r2SCAN meta-GGA predicts that vacancy-compensated Mg-doped Pca2₁ ZrO2, Mg on 6.25% of cation sites and vacancies on 3.12% of O sites (+2% biaxial strain relative to the polar phase's (001) plane, lowest-energy orientation for this phase, one Zr30Mg2O62 SQS cell) (remark: not checked against measurements) has an energy relative to the polar Pca21 film of -15.3 meV per formula unit.